Computed values

- Ti_W defect in freestanding single-layer 2H-WS2 at +2% biaxial strain: r2SCAN+rVV10 (remark: not checked against measurements) E_f(q = 0), μ_Ti = μ(hcp Ti), μ_W = μ(bcc W) -0.91 eV
- tantalum substituted on the Hf sublattice and paired with a neighbouring S vacancy in free-standing 1T-HfS2 monolayer: r2SCAN+rVV10 (remark: depends on the cell's size; a lower bound, as the guest's own compounds aren't counted; not checked against measurements) formation energy of the neutral defect under Hf-rich conditions, with μ_Ta referenced to bcc Ta 3.43 eV, formation energy of the neutral defect under S-rich conditions, with μ_Ta referenced to bcc Ta 0.83 eV
- NO_S in free-standing monolayer 1T-SnS2: rev-vdW-DF2 (remark: a lower bound, as the guest's own compounds aren't counted; not checked against measurements) neutral formation energy, Sn-rich, with N from N2 gas and O from O2 gas -0.10 eV, neutral formation energy, S-rich, with N from N2 gas and O from O2 gas 0.46 eV
- Sb on Se's site in free-standing monolayer 1T-SnSe2: r2SCAN+rVV10 (remark: depends on the cell's size; a lower bound, as the guest's own compounds aren't counted; not checked against measurements) E^f[D^0] at the Sn-rich limit, with solid Sb as the Sb reservoir 1.16 eV, E^f[D^0] at the Se-rich limit, with solid Sb as the Sb reservoir 1.72 eV
- Re_Mo+O_Se complex, two substituents on neighbouring sites, in isolated free-standing monolayer 2H-MoSe2: HSE06 (remark: a hybrid suits the metal reservoir poorly; not checked against measurements) formation energy when neutral (from hcp Re, O2 gas, bcc Mo and solid Se) 0.68 eV
- Zr on S's site in free-standing monolayer 2H-MoS2: rev-vdW-DF2 (remark: a lower bound, as the guest's own compounds aren't counted; not checked against measurements) formation energy E_f of the neutral defect in the Mo-rich limit, relative to hcp Zr 0.91 eV, formation energy E_f of the neutral defect in the S-rich limit, relative to hcp Zr 2.24 eV
- interstitial H inside the layer in free-standing monolayer 1T-HfSe2: r2SCAN+rVV10 (remark: depends on the cell's size; the same atoms are lower as another defect; not checked against measurements) formation enthalpy of the neutral defect with respect to H2(g) 1.45 eV
- Nb on Te's site in free-standing monolayer 2H-MoTe2: rev-vdW-DF2 (remark: a lower bound, as the guest's own compounds aren't counted; not checked against measurements) formation energy of the neutral defect under Mo-rich conditions, with μ_Nb referenced to bcc Nb 3.01 eV, formation energy of the neutral defect under Te-rich conditions, with μ_Nb referenced to bcc Nb 3.27 eV